Simulation summary

Crystal, Symmetry, Case, Functional, Remark, Result
NbNi₂, "P6₃/mmc, hexagonal", -1% (0001) biaxial strain, DFT-PBEsol, -, density of states within about 0.4 eV of the Fermi energy 1.319 states/eV per atom; energy relative to the unstrained structure 3.727 meV per atom; mean in-plane stress σ∥ (positive = tensile) -4.539 GPa
r-TiAl₂, -, +1.5% (001) biaxial strain, DFT-PBEsol, -, density of states within about 0.4 eV of the Fermi energy 0.465 states/eV per atom; energy relative to the unstrained structure 4.789 meV per atom; mean in-plane stress σ∥ (positive = tensile) 3.391 GPa
Zr₃Ti₃C₂N₄, "Pmm2, orthorhombic", uniaxial strain ∥ [010]: +2.4%, DFT-PBEsol, -, density of states within about 0.4 eV of the Fermi energy 0.339 states/eV per atom; energy relative to the unstrained structure 9.133 meV per atom; longitudinal stress in uniaxial tension (+) or compression (−) 10.84 GPa
Ti₂Co₃Ge, "P6₃/mmc, hexagonal", lattice parameters set to Hf₂Co₃Ge values, DFT-r2SCAN, -, density of states within about 0.4 eV of the Fermi energy 1.160 states/eV per atom
Fe₂Si, "P3̄m1, trigonal", spin-restricted, OFR2, -, density of states within about 0.4 eV of the Fermi energy 1.357 states/eV per atom
Au₃Zn₈, "C2/m, monoclinic", -, DFT-r2SCAN, -, density of states within about 0.4 eV of the Fermi energy 0.206 states/eV per atom
ordered Zr₀.₃₇₅Ti₀.₆₂₅Si, "Pm, monoclinic", -, WC, -, density of states within about 0.4 eV of the Fermi energy 0.382 states/eV per atom
NbSn₂PtTe₈, "P2/m, monoclinic", -, vdW-DF2, -, density of states within about 0.4 eV of the Fermi energy 0.588 states/eV per atom
Ta₆ON₅, "I4/mmm, tetragonal", -, WC, -, density of states within about 0.4 eV of the Fermi energy 0.534 states/eV per atom
Ca3Ni8In, R3m, at 5 GPa, DFT-PBEsol, -, density of states within about 0.4 eV of the Fermi energy 0.808 states/eV per atom
Fe3As2O8, P-1, "+2% biaxial strain in the (001) plane, other dimensions held", DFT-PBEsol, -, density of states within about 0.4 eV of the Fermi energy 0.540 states/eV per atom; spin polarization near EF -98.48 %; maximum local spin moment 3.447 μB; mean in-plane stress σ∥ (positive = tensile) 4.062 GPa
Zr₃Co₄Si₄, "Immm, orthorhombic", -, DFT-r2SCAN, -, density of states within about 0.4 eV of the Fermi energy 0.653 states/eV per atom
VSn₄Se₁₀, "P3̄m1, trigonal", -, DFT (LDA), -, density of states within about 0.4 eV of the Fermi energy 0.338 states/eV per atom; spin polarization near EF 51.45 %; maximum local spin moment 1.837 μB
BaYSi₄, "P6/mmm, hexagonal", -, DFT (LDA), -, density of states within about 0.4 eV of the Fermi energy 0.474 states/eV per atom
Mo₂PtNiSi₂, "F4̄3m, cubic", -, DFT-PBEsol, -, density of states within about 0.4 eV of the Fermi energy 1.035 states/eV per atom; spin polarization near EF 6.51 %; maximum local spin moment 0.664 μB
CuInSbS₄, "Imma, orthorhombic", -, PBEsol+D3(BJ), -, density of states within about 0.4 eV of the Fermi energy 0.304 states/eV per atom
ZrTi3Se8, R-3m, -, HSE06+D3(BJ), -, density of states within about 0.4 eV of the Fermi energy 0.108 states/eV per atom; Voigt–Reuss–Hill shear modulus 22.34 GPa; aggregate Young's modulus Y (VRH) 57.40 GPa; second-order elastic constant C11 124.7 GPa; second-order elastic constant C12 26.36 GPa; second-order elastic constant C13 14.96 GPa
YNi₇Al₄, "Pm, monoclinic", -, DFT-r2SCAN, -, density of states within about 0.4 eV of the Fermi energy 0.463 states/eV per atom
Mn₇Fe₂O₆, "C2/m, monoclinic", lattice parameters set to Mn₇Ga₂O₆ values, DFT-HSE06, -, density of states within about 0.4 eV of the Fermi energy 0.139 states/eV per atom; spin polarization near EF 15.14 %; maximum local spin moment 4.277 μB
TaPd₉Ga₂, "I4/mmm, tetragonal", "I4/mmm chemical order, 56% hetero-pairs", DFT-HSE06, -, density of states within about 0.4 eV of the Fermi energy 0.248 states/eV per atom
Pd₃InSn₂Sb₆, "R3̄, rhombohedral", -, DFT-r2SCAN, -, density of states within about 0.4 eV of the Fermi energy 0.505 states/eV per atom
ordered Hf₀.₂Ti₀.₈Se₂, "P3̄m1, trigonal", -, DFT (LDA), -, density of states within about 0.4 eV of the Fermi energy 0.370 states/eV per atom
NiIn₂O₄, "Fd3̄m, cubic", spin-restricted, DFT-r2SCAN, -, density of states within about 0.4 eV of the Fermi energy 0.923 states/eV per atom; energy with respect to the ferromagnetically initialized state 1088 meV per Ni atom
PdPtS₄, "Pca2₁, orthorhombic", lattice parameters set to PdPtSe₄ values, r2SCAN-L, "doubtful: a control may not isolate what it is meant to, or may not be quite as described", density of states within about 0.4 eV of the Fermi energy 0.593 states/eV per atom
Sc₃Hf₂NbIr₆, "Cmmm, orthorhombic", -, DFT-PBEsol, -, density of states within about 0.4 eV of the Fermi energy 0.649 states/eV per atom
Mg3Hg3Se5Te, C2/m, -, DFT-HSE06, -, density of states within about 0.4 eV of the Fermi energy 0.167 states/eV per atom
Ca₈Hg₆AlCd, "Cmmm, orthorhombic", -, DFT-r2SCAN, -, density of states within about 0.4 eV of the Fermi energy 0.556 states/eV per atom
WTaCo₈Al₂, "P3m1, trigonal", -, WC, -, density of states within about 0.4 eV of the Fermi energy 1.257 states/eV per atom; spin polarization near EF -5.67 %; maximum local spin moment 0.545 μB
Ba4Ag8SnBiAs6, I-42m, -, DFT-PBEsol, -, density of states within about 0.4 eV of the Fermi energy 0.311 states/eV per atom
LaCrO4, I41/a, on the lattice of LaMoO4, DFT-PBEsol, -, density of states within about 0.4 eV of the Fermi energy 0.392 states/eV per atom; spin polarization near EF 95.71 %; maximum local spin moment 0.741 μB
Fe₂TeS₆, "P4₂/mnm, tetragonal", pressure: 10 GPa, AM05, -, density of states within about 0.4 eV of the Fermi energy 0.671 states/eV per atom; spin polarization near EF -11.54 %; maximum local spin moment 1.129 μB
CoNi₂O₄, "Fd3̄m, cubic", lattice parameters set to CoFe₂O₄ values, DFT-r2SCAN, -, density of states within about 0.4 eV of the Fermi energy 0.653 states/eV per atom; spin polarization near EF 61.73 %; maximum local spin moment 2.516 μB